{"compound": "GaN (gallium nitride)", "system": "pair made of an Al atom occupying a Ga lattice site and Be at an interstitial site (Al_Ga–Beᵢ), charge +2, Cs symmetry, local vibrational mode: the 9th highest of 10 found about its light atoms, in a phonon gap", "method": "r²SCAN", "remark": "further local modes may be missing", "squared amplitude of the normalized mass-weighted eigenvector on a Ga atom 2.59 Å from the defect Be": 0.03, "squared amplitude of the normalised mass-weighted eigenvector on one N atom at a distance of 1.68 Å from the defect Be": 0.03, "lesser of the fractional contributions to the mode kinetic energy from the 2 Ga neighbours 2.26 Å away from the Be of the defect": 0.02}